Calculated properties

| compound | space group | theory | result |
|---|---|---|---|
| Pt6Zn2B | Fm-3m | r2SCAN meta-GGA | interband ε2 (3 eV) 11; interband ε2 (5 eV) 7.2 |
| FePdIrO6 | P-31c | HSE06 hybrid DFT | theoretical gap of one spin 1.55 eV |